DFT results

Q: What does r2SCAN meta-GGA give for Ba3ScSb2O9 (space group P-3m1)?
A: The energy of formation is -2.7 eV per atom.

Q: What does r2SCAN meta-GGA give for V3C2As (space group P63/mmc)?
A: The energy of formation is -0.6 eV per atom.

Q: What does r2SCAN+rVV10 give for NiSCl (space group Pmmn, #59)?
A: The energy of formation is -0.6 eV per atom.

Q: What does r2SCAN meta-GGA give for Ga₆HfSc (space group P4/mmm, #123)?
A: The energy of formation is -0.5 eV per atom.

Task: estimate the r2SCAN meta-GGA result for Ga₂Au₂Ca₅ (space group Cmce, #64).
Answer: energy of formation -0.6 eV per atom

Q: What does r2SCAN+rVV10 give for C₁₅H₁₂ClN₃O₅ (space group P2₁, #4)?
A: The energy of formation is -0.2 eV per atom.

Q: What does r2SCAN meta-GGA give for Ba2AgGa4Si3 (space group P-4m2)?
A: The energy of formation is -0.3 eV per atom.

Q: What does r2SCAN meta-GGA give for Eu₂As₆O₁₁ (space group P1, #1)?
A: The energy of formation is -1.7 eV per atom.

Q: What does r2SCAN+U give for Ba2UPuO6 (space group I4/m)?
A: The energy of formation is -3.5 eV per atom.

Task: estimate the r2SCAN meta-GGA result for PtSbS (space group Pca2₁, #29).
Answer: energy of formation -0.5 eV per atom

Q: What does r2SCAN meta-GGA give for CuZr₂As₄ (space group P-4m2, #115)?
A: The energy of formation is -0.8 eV per atom.

Q: What does r2SCAN+U give for Cr₄MgCu₃O₁₂ (space group Im-3, #204)?
A: The energy of formation is -1.8 eV per atom.

Task: estimate the r2SCAN meta-GGA result for Ca₂NAt (space group R-3m, #166).
Answer: energy of formation -1.2 eV per atom

Q: What does r2SCAN meta-GGA give for Pt₄Sc₃Y (space group P4/mmm, #123)?
A: The energy of formation is -1.3 eV per atom.

Task: estimate the r2SCAN meta-GGA result for Cm₆WO₁₂ (space group R-3, #148).
Answer: energy of formation -3.3 eV per atom

Task: estimate the r2SCAN meta-GGA result for YbPtSi (space group Pnma).
Answer: energy of formation -1.2 eV per atom

Task: estimate the r2SCAN+rVV10 result for CmSI (space group R-3m).
Answer: energy of formation -2.0 eV per atom

Q: What does r2SCAN meta-GGA give for GaNbTi₂ (space group P4/mmm, #123)?
A: The energy of formation is -0.3 eV per atom.

Task: estimate the r2SCAN meta-GGA result for Ca₃Rh₂Se₆O₁₈ (space group R-3c, #167).
Answer: energy of formation -1.5 eV per atom

Q: What does r2SCAN meta-GGA give for VTi₂Mg (space group P4/mmm, #123)?
A: The energy of formation is 0.1 eV per atom.

Task: estimate the r2SCAN meta-GGA result for Hf5Sn3Se (space group P63/mcm).
Answer: energy of formation -0.7 eV per atom

Task: estimate the r2SCAN meta-GGA result for Cu₆Pd₁₂Ni (space group R-3, #148).
Answer: energy of formation -0.1 eV per atom

Q: What does r2SCAN meta-GGA give for K2DyHoO4 (space group P2/m)?
A: The energy of formation is -3.0 eV per atom.

Task: estimate the r2SCAN meta-GGA result for Y5PdAl4 (space group P4/mmm).
Answer: energy of formation -0.5 eV per atom

Q: What does r2SCAN+rVV10 give for C₃₂H₁₆CuF₁₂N₈Sb₂ (space group P-1, #2)?
A: The energy of formation is -0.5 eV per atom.

Task: estimate the r2SCAN+rVV10 result for TlPbPuBr6 (space group P-31c).
Answer: energy of formation -1.4 eV per atom

Q: What does r2SCAN+rVV10 give for C8H10N8O4Zn2 (space group C2/c)?
A: The energy of formation is -0.4 eV per atom.

Q: What does r2SCAN+rVV10 give for 1T-Sc₂CCl₂?
A: The energy of formation is -1.9 eV per atom.

Task: estimate the r2SCAN+rVV10 result for Na4BaSb2 (space group R-3m).
Answer: energy of formation -0.8 eV per atom

Q: What does r2SCAN meta-GGA give for Li2Zr(PO4)2 (space group P-3)?
A: The energy of formation is -2.8 eV per atom.

Q: What does r2SCAN meta-GGA give for Au₂Na₄AsP (space group Amm2, #38)?
A: The energy of formation is -0.6 eV per atom.

Q: What does r2SCAN+rVV10 give for C₆H₄ClNO₃ (space group P2₁/c, #14)?
A: The energy of formation is -0.5 eV per atom.